Calculated properties

Formula & Symmetry & Case & Method & Remark & Surface energy σ [J/m²] \\
\hline
(0001) CoRu7 surface & P-6m2 & - & r2SCAN meta-GGA & - & 2.7 \\
(112) HfNi4Be2Si2 surface & P4/mmm & spin polarisation off & r2SCAN meta-GGA & - & 2.1 \\
(21-30) Hf6PtAlSb surface & P-6 & - & r2SCAN meta-GGA & - & 2.0 \\
Zr3Ru & P4/mmm & (103) surface & r2SCAN meta-GGA & - & 1.8 \\
(111) MgTi3N surface & Pm-3m & - & r2SCAN meta-GGA & - & 2.2 \\
In4GaN5 & P21 & (20-1) surface & r2SCAN meta-GGA & - & 1.5 \\
(151) Ta5B6 surface & Cmmm & - & r2SCAN meta-GGA & - & 3.2 \\
(110) Pd4P surface & Cmmm & - & r2SCAN meta-GGA & - & 1.4 \\
(121) Ti3P surface & P42/n & - & r2SCAN meta-GGA & - & 2.2 \\
(001) MnFe5RhPt surface & P4mm & - & r2SCAN meta-GGA & - & 2.0 \\
TaNb6W3 & P21/m & (010) surface & r2SCAN meta-GGA & - & 2.6 \\
(211) MgPdP surface & F-43m & - & r2SCAN meta-GGA & - & 0.8 \\
(0001) InSn2ON3 surface & R-3m & - & r2SCAN meta-GGA & may be polar & 1.6 \\
(100) NbV2W7 surface & P2/m & - & r2SCAN meta-GGA & - & 3.6 \\
(10-12) Y3P surface & P63/mmc & - & DFT (PBEsol) & - & 1.0 \\
(110) Sc6Al2O surface & Fm-3m & - & r2SCAN+rVV10 & - & 1.7 \\
Zr3W2GaC4 & P63/mmc & (10-10) surface & r2SCAN meta-GGA & - & 2.2 \\
(101) FeB-type YPt surface & - & - & r2SCAN meta-GGA & - & 1.3 \\
(30-31) TaNiB surface & P-62m & spin polarisation off & r2SCAN meta-GGA & - & 3.3 \\
(001) HoCoNi2Be2 surface & Cmmm & - & r2SCAN meta-GGA & - & 2.1 \\
Zr3P & Pnma & (201) surface & r2SCAN meta-GGA & - & 1.9 \\
(10-10) HfRe3CoIr3 surface & P-6m2 & - & r2SCAN meta-GGA & - & 2.4 \\
(101) NaLa2CuGa2Ta2O12 surface & P42/n & - & r2SCAN meta-GGA & - & 1.2 \\
(110) TiNi6Si surface & Fm-3m & spin polarisation off & r2SCAN meta-GGA & - & 2.6 \\